First-principles data

PBEsol run on VB3 (C2/m) (remark: without LO-TO splitting) finished: highest optical phonon frequency at Γ = 909 cm^-1
HSEsol run on C54 TiSi2 (remark: without LO-TO splitting) finished: highest optical phonon frequency at Γ = 457 cm^-1
HSE06 run on MnCu4In (F-43m) (remark: without LO-TO splitting) finished: highest optical phonon frequency at Γ = 304 cm^-1
PBEsol run on Pb3HgSn2S6 (C2/m) (remark: without LO-TO splitting) finished: highest optical phonon frequency at Γ = 270 cm^-1
r²SCAN run on In2Ga3As4Sb (R3m) (remark: without LO-TO splitting) finished: highest optical phonon frequency at Γ = 253 cm^-1
PBEsol run on InGaN2 (P3m1), -3% strain along [0001], no Poisson relaxation (remark: without LO-TO splitting) finished: highest optical phonon frequency at Γ = 676 cm^-1
r²SCAN run on Mg2Ge (P4/nmm) (remark: without LO-TO splitting) finished: highest optical phonon frequency at Γ = 317 cm^-1
optPBE-vdW run on GeSb4Se7 (P-3m1) (remark: without LO-TO splitting) finished: highest optical phonon frequency at Γ = 199 cm^-1
PET-OMat-S (machine-learned potential) run on MgZn3Se4 (R3m), lattice fixed to that of CdZn3Se4 (remark: without LO-TO splitting) finished: highest optical phonon frequency at Γ = 296 cm^-1
PBEsol run on SnSe2 (I-42d) (remark: without LO-TO splitting) finished: highest optical phonon frequency at Γ = 238 cm^-1
PET-OMAD-S (machine-learned potential) run on Cd5SSeTe3 (R3m) (remark: without LO-TO splitting) finished: highest optical phonon frequency at Γ = 267 cm^-1
r²SCAN run on RbMgAuSe2 (P2/c), lattice fixed to that of KMgAuSe2 (remark: without LO-TO splitting) finished: highest optical phonon frequency at Γ = 322 cm^-1
r²SCAN run on In3N2As (P6_3mc) (remark: without LO-TO splitting) finished: highest optical phonon frequency at Γ = 531 cm^-1
PBEsol run on TiCu2Al (P63/mmc) (remark: without LO-TO splitting) finished: highest optical phonon frequency at Γ = 358 cm^-1
rVV10 run on AgAuBr2Cl2 (P-1), -1.5% biaxial strain parallel to (001) (remark: without LO-TO splitting) finished: highest optical phonon frequency at Γ = 310 cm^-1
PET-MAD-S 1.6 (machine-learned potential) run on ZrCdGa2 (P4/mmm), pressure: 1.5 GPa (remark: without LO-TO splitting) finished: highest optical phonon frequency at Γ = 214 cm^-1
r²SCAN run on TiNb5 (C2/m) (remark: without LO-TO splitting) finished: highest optical phonon frequency at Γ = 207 cm^-1
PBEsol run on WMo (Cmme) (remark: without LO-TO splitting) finished: highest optical phonon frequency at Γ = 257 cm^-1
r²SCAN run on Ba2Fe2Rh2SbAs3 (C2) (remark: without LO-TO splitting) finished: highest optical phonon frequency at Γ = 283 cm^-1
r²SCAN run on RuB2 (Pmmn), +0.75% shear strain between [001] and [100] (remark: without LO-TO splitting) finished: highest optical phonon frequency at Γ = 833 cm^-1
PBEsol run on ScZr2Mg (I-4m2) (remark: without LO-TO splitting) finished: highest optical phonon frequency at Γ = 260 cm^-1
HSE06 run on gamma-TiAl (P4/mmm), -3% strain along [001], no Poisson relaxation (remark: without LO-TO splitting) finished: highest optical phonon frequency at Γ = 325 cm^-1
HISS+SOC run on W2Cu (P-3m1) (remark: without LO-TO splitting) finished: highest optical phonon frequency at Γ = 205 cm^-1
GFN1-xTB (tight binding) run on SiGe9 (I-4m2), +1.6% strain along [110], no Poisson relaxation (remark: without LO-TO splitting) finished: highest optical phonon frequency at Γ = 301 cm^-1